| Formula | Space group | Theory | Result |
|---|---|---|---|
| Sr2CoFeO6 | Cmmm | r2SCAN+U | mean Bader effective charge QB of Sr 1.64 e; mean Bader effective charge QB of Co 1.76 e; mean Bader effective charge QB of Fe 1.96 e; mean Bader effective charge QB of O -1.16 e |
| Ti4ZnC2Bi | P-6m2 | DFT (r2SCAN) | mean Bader effective charge QB of Ti 1.48 e; mean Bader effective charge QB of Zn -0.89 e; mean Bader effective charge QB of C -2.14 e; mean Bader effective charge QB of Bi -0.77 e |
| FeGa2SeS3 | P1 | DFT (r2SCAN) | mean Bader effective charge QB of Fe 1.06 e; mean Bader effective charge QB of Ga 1.25 e; mean Bader effective charge QB of Se -0.76 e; mean Bader effective charge QB of S -0.93 e |
| La2Pd4GaSn | P-3m1 | DFT (r2SCAN) | mean Bader effective charge QB of La 1.57 e; mean Bader effective charge QB of Pd -0.84 e; mean Bader effective charge QB of Ga 0.14 e; mean Bader effective charge QB of Sn 0.09 e |
| Sc3ZnN | Cmmm | DFT (r2SCAN) | mean Bader effective charge QB of Sc 1.38 e; mean Bader effective charge QB of Zn -2.06 e; mean Bader effective charge QB of N -2.06 e |
| Pd5SbTe | P4/mmm | DFT (r2SCAN) | mean Bader effective charge QB of Pd -0.16 e; mean Bader effective charge QB of Sb 0.56 e; mean Bader effective charge QB of Te 0.24 e |
| La3GaP | C2/m | r2SCAN+rVV10 | mean Bader effective charge QB of La 1.12 e; mean Bader effective charge QB of Ga -1.51 e; mean Bader effective charge QB of P -1.85 e |
| MgPt7Ge2 | I4/mmm | DFT (r2SCAN) | mean Bader effective charge QB of Mg 1.67 e; mean Bader effective charge QB of Pt -0.48 e; mean Bader effective charge QB of Ge 0.85 e |
| Zn3Al4 | C2/m | DFT (r2SCAN) | mean Bader effective charge QB of Zn -0.49 e; mean Bader effective charge QB of Al 0.37 e |
| NaBaPdH3 | P63/mmc | DFT (r2SCAN) | mean Bader effective charge QB of Na 0.82 e; mean Bader effective charge QB of Ba 1.34 e; mean Bader effective charge QB of Pd -0.54 e; mean Bader effective charge QB of H -0.54 e |
| MgZr2Ru5Si2 | P4/mbm | DFT (r2SCAN) | mean Bader effective charge QB of Mg 1.57 e; mean Bader effective charge QB of Zr 1.72 e; mean Bader effective charge QB of Ru -1.30 e; mean Bader effective charge QB of Si 0.74 e |
| La3Rh2Ga4 | C2/m | DFT (r2SCAN) | mean Bader effective charge QB of La 1.36 e; mean Bader effective charge QB of Rh -1.08 e; mean Bader effective charge QB of Ga -0.48 e |
| NbV2Ga2 | C2/m | DFT (r2SCAN) | mean Bader effective charge QB of Nb 0.35 e; mean Bader effective charge QB of V 0.49 e; mean Bader effective charge QB of Ga -0.66 e |
| La4Ni3Ge12 | Pmm2 | DFT (r2SCAN) | mean Bader effective charge QB of La 1.47 e; mean Bader effective charge QB of Ni -0.44 e; mean Bader effective charge QB of Ge -0.38 e |
| Ag4SnP10 | R3m | DFT (r2SCAN) | mean Bader effective charge QB of Ag 0.14 e; mean Bader effective charge QB of Sn 0.79 e; mean Bader effective charge QB of P -0.13 e |
| RuZn5 | Immm | DFT (r2SCAN) | mean Bader effective charge QB of Ru -0.60 e; mean Bader effective charge QB of Zn 0.12 e |
| MnAu6Ge | I4/mmm | DFT (r2SCAN) | mean Bader effective charge QB of Mn 1.07 e; mean Bader effective charge QB of Au -0.26 e; mean Bader effective charge QB of Ge 0.50 e |
| CaLa3Ag2 | Pmc21 | DFT (r2SCAN) | mean Bader effective charge QB of Ca 1.25 e; mean Bader effective charge QB of La 0.92 e; mean Bader effective charge QB of Ag -2.01 e |
| Ta7Mo | R-3m | DFT (r2SCAN) | mean Bader effective charge QB of Ta 0.09 e; mean Bader effective charge QB of Mo -0.64 e |
| Ba2PaZrO6 | P4/mmm | DFT (r2SCAN) | mean Bader effective charge QB of Ba 1.57 e; mean Bader effective charge QB of Pa 2.68 e; mean Bader effective charge QB of Zr 2.55 e; mean Bader effective charge QB of O -1.39 e |
| Mg4RhIrSi2 | P-6m2 | DFT (r2SCAN) | mean Bader effective charge QB of Mg 1.55 e; mean Bader effective charge QB of Rh -2.77 e; mean Bader effective charge QB of Ir -3.45 e; mean Bader effective charge QB of Si 0.01 e |
| V2Ni3 | Cmcm | DFT (r2SCAN) | mean Bader effective charge QB of V 0.98 e; mean Bader effective charge QB of Ni -0.65 e |
| TiNb6Pt | Amm2 | DFT (r2SCAN) | mean Bader effective charge QB of Ti 1.09 e; mean Bader effective charge QB of Nb 0.15 e; mean Bader effective charge QB of Pt -2.02 e |
| Hf5Ru4Pd | P4/mmm | DFT (r2SCAN) | mean Bader effective charge QB of Hf 1.57 e; mean Bader effective charge QB of Ru -1.61 e; mean Bader effective charge QB of Pd -1.41 e |